Calculations on Ga3RhTi4 (space group P4/mmm) with r²SCAN yield a volume of 15 Å³/atom.
With r²SCAN, we obtain for Cu8GaZn2 (space group Immm) a volume of 13 Å³/atom.
With r2SCAN+U, we obtain for CaFe2NpO6 (space group P1) a volume of 13 Å³/atom.
Calculations on C30H22Br8Cd2N4O12 (space group P-1) with r2SCAN+rVV10 yield a volume of 12 Å³/atom.